Simulation summary

Li₂HfWO₆ in C2, uniaxial ε_[001] = +1.6%, ε_⊥ = 0; HSE06@PBE; theoretical smallest direct gap 5.360 eV